1. Ti2N (P42/mnm), anti-rutile-type structure, in shear on (010) along [001], other stresses relaxed: r2SCAN meta-GGA distance between the Ti-N neighbours that the load stretches most (at 17.5% shear strain) 2.167 Å, distance between the Ti-N neighbours that the load stretches most (at 18.4% shear strain) 2.170 Å, distance between the Ti-N neighbours that the load stretches most (at 19.2% shear strain) 2.163 Å, distance between the Ti-N neighbours that the load stretches most (at 21% shear strain) 2.159 Å